Formula & Space group & Theory & Result \\
\hline
Sc8CoPd2 & C2/m & DFT-r2SCAN & cell volume per atom 20 Å3/atom \\
TiBaTeO$_{6}$ & P$\bar{3}$1c & r2SCAN shifted to the HSE06 gap & refractive index perpendicular to the c axis at 589 nm 1.97; refractive index n in the crystallographic c direction at λ = 589 nm 1.88 \\
PdRh & P3m1 & DFT-r2SCAN & distance between nearest rhodium atoms 2.63 Å; distance between nearest palladium atoms 2.72 Å \\
AuCrS₄ & P2/m, #10 & DFT-r2SCAN & net magnetic moment μ 0.0 μB per atom \\